First-principles data

compound & symmetry & system & method & ²⁷Al nuclear quadrupole coupling constant (NQCC) [MHz] & site spin magnetisation (Voronoi-cell integration) [electrons] \\
\hline
wurtzite AlN & P6_3mc, no. 186 & point defect Sb_N, charge -1, spin 1/2, about Cs symmetry, nucleus: Al with 3 N at 1.92 to 1.93 Å, 1 Sb at 2.41 Å and 2 Al at 2.61 to 2.63 Å, with the most spin & DD-PBE0 on HSE06 geometries & -6.38 & 0.294 \\
α-Al2O3 & - & (Hf_Al + H_i) complex, charge -1, spin 1/2, about C1 symmetry, nucleus: Al with 6 O at 1.83 to 2.00 Å, 2.89 Å from the atom with the most spin & PBEsol on HSE06 geometries & -4.50 & 0.009 \\